Calculations on AgAuS2 (P21/c) with r²SCAN yield a m$_{h}$* (∥ c) of 0.48 m0, a m$_{h}$* along b of 0.92 m0 and a m$_{h}$* (⊥ bc plane) of 1.6 m0.